Computed values

Formula  System  Method  Remark  Fermi contact term for ¹¹⁵In [MHz]  ¹¹⁵In A-tensor principal value (smallest by absolute value) [MHz]  Intermediate-magnitude principal value of the ¹¹⁵In hyperfine tensor [MHz]  ¹¹⁵In HFCC (largest-magnitude principal component) [MHz]
amorphous In-Ga-Zn oxide (In:Ga:Zn = 3:1:2)  In atom (neighbours O at 2.12, 2.12 and 2.16 Å; H at 2.25 Å; nearest metal In at 3.11 Å; 1.95 Å from the defect) with the most spin in its sphere at an O vacancy holding one H (charge 0; as H on metal; the missing O was bonded to 3 In; nearest metals In at 2.0 Å, In at 2.2 Å, In at 2.4 Å, Zn at 3.4 Å and Zn at 3.5 Å)  LAK on r2SCAN geometries  not checked against measurements; a learned potential made the glass; it may ionize in a larger cell; the isotropic part lacks core polarization; this form is never the stable one in HSE06  7444  7361  7370  7601